## InGa3P2As2 in Amm2, neutral Li interstitial, 32-atom cell
HSE06 hybrid DFT results
theoretical largest gap near EF: 1.274 eV
theoretical E_LUMO − E_HOMO: 0.000 eV

## tetragonal KNbO4Rb2 in I-42m, #121
optB88-vdW results
theoretical largest gap near EF: 3.179 eV
theoretical E_LUMO − E_HOMO: 3.179 eV